First-principles data

We ran r²SCAN on CdMgS2 (space group #160) (remark: without LO-TO splitting) and found that its top zone-centre optical mode is 340 cm⁻¹.